DFT results

formula  space group  method  static relative permittivity
SrCaCuO3  C2/m  r2SCAN and HSE06  12
HgZnSeS  R3m  r2SCAN and r2SCAN+rVV10  14
K2PO3F  Pnma  DFT (r2SCAN)  6
Sr3ScCrO6  R-3c  r2SCAN+U and HSE06  13
Rb2P2S6  Immm  r2SCAN and r2SCAN+rVV10  6
SrAsO3  P1  DFT (r2SCAN)  8
LaBiO3  R3c  DFT (r2SCAN)  23
CuAl3P2Se2  P-4m2  DFT (r2SCAN)  9
Mg2InNbO6  R3  DFT (r2SCAN)  17
CuAl3Se5  P1  DFT (r2SCAN)  8
YAg2SbSe4  P2/m  DFT (r2SCAN)  107
TlSe-type TlInTe2  -  r2SCAN and r2SCAN+rVV10  30